DFT results

ZrAuZn$_{4}$ (P6/mmm), +0.8% biaxial strain in the (11-20) plane by r²SCAN+SOC => calculated band gap E$_{g}$ 0.00 eV
ordered Na$_{0.5}$Cs$_{0.5}$LaTe$_{2}$ (P2/m) by B3LYP => calculated band gap E$_{g}$ 2.76 eV
8H-silicon carbide (P6$_{3}$mc) by HSE06 => calculated band gap E$_{g}$ 2.66 eV; vs observed: band gap = 2.86 eV (8H, indirect, exciton gap)
Ba$_{2}$SrSeO$_{6}$ (R$\bar{3}$), on the lattice of Ba2SrTeO6 by r²SCANh => calculated band gap E$_{g}$ 3.62 eV
NiTa$_{7}$ (P4/mmm) by HISS => calculated band gap E$_{g}$ 0.00 eV
In7Sn2 (P-31m), +1.6% biaxial strain in the (11-20) plane by HSE12s => calculated band gap E$_{g}$ 0.00 eV
CdBiSbF$_{8}$ (Cm) by LAK => calculated band gap E$_{g}$ 4.52 eV
CdI2-type silicon disulfide (P$\bar{3}$m1), at 3 GPa by DD-RSH-CAM => calculated band gap E$_{g}$ 2.23 eV
ScZr$_{2}$Si (I$\bar{4}$m2), on the lattice of ScZr2Al by HSE06 => calculated band gap E$_{g}$ 0.00 eV
ordered In$_{0.25}$Ga$_{0.5}$Al$_{0.25}$Sb (Cm) by HSE06 => calculated band gap E$_{g}$ 0.88 eV
half-Heusler NbIrSn, -0.8% biaxial strain in the (001) plane by SCAN => calculated band gap E$_{g}$ 0.86 eV
Mg$_{3}$AlGaSe$_{6}$ (R3m), -1.5% uniaxial strain along [1-100] by HSE06+D3(BJ) => calculated band gap E$_{g}$ 0.54 eV